Simulation summary

RPBE gives interfacial diffusion of N along the Ti-terminated Rh(111)–TiN(111) coincidence boundary (16:13 heterointerface supercell, azimuthal angle 13.9°, misfit strain of -0.4% and -0.4% accommodated in TiN) (remark: the same calculation in r2SCAN missed its lab check; an idealized interface) a nitrogen interstitial migration energy in the [1̄01] direction of 1.87 eV and a nitrogen interstitial migration energy in the [12̄1] direction of 1.87 eV.

PBEsol gives intergranular diffusion of nitrogen along the Σ5(310)[001] symmetrical tilt boundary of bcc molybdenum (remark: the same calculation in r2SCAN missed its lab check) a nitrogen interstitial migration energy in the [001] direction of 1.18 eV and a nitrogen interstitial migration energy in the [13̄0] direction of 1.23 eV.

RPBE gives lattice diffusion of N in fcc Rh (remark: the same calculation in r2SCAN missed its lab check) a migration barrier of the interstitial N of 1.13 eV.